C22H10N8PtS8 (space group P-1) by r2SCAN+rVV10 -> electron DOS effective mass 11 m_0, effective conduction band density of states (300 K) 8.7e+20 cm^-3, energy difference between the first and second conduction bands 0.17 eV, hole effective mass m_h* 4.4 m_0, valence-band density-of-states effective mass 6.5 m_0, effective density of states in the valence band at 300 K 4.2e+20 cm^-3
calcium arsenate (space group C2/m, no. 12) by r²SCAN -> electron DOS effective mass 0.51 m_0, effective conduction band density of states (300 K) 9.2e+18 cm^-3, energy difference between the first and second conduction bands 1.63 eV, hole effective mass m_h* 3.7 m_0, valence-band density-of-states effective mass 9.0 m_0, effective density of states in the valence band at 300 K 6.7e+20 cm^-3